{"compound": "CaAu4ZnIn2", "space_group": "R-3m, No. 166", "method": "r2SCAN", "shortest Au–In bond length [Å]": 2.73, "shortest Au–Zn bond length [Å]": 2.76, "shortest Ca–Au bond length [Å]": 3.14}